Task: estimate the r²SCAN+rVV10 result for the etch step (*Si)2(*SiH)SiH + H(g) → (*Si)(*SiH)SiH2 + *Si• (H• breaking the Si-Si back bond) on Si(100)-(2×1):H with one H on each dimer atom (lateral cell area of 1.18 nm²).
Answer: length of the new Si-H bond in the product 1.50 Å